## Mo diffusion in bulk hcp Ru
RPBE results
remark: the same calculation in r2SCAN missed its lab check
energy of the substitutional Mo above the most stable state of Mo there: 0.00 eV
energy of the pair of substitutional Mo and a vacancy on Ru sites above the most stable state of Mo there: 2.65 eV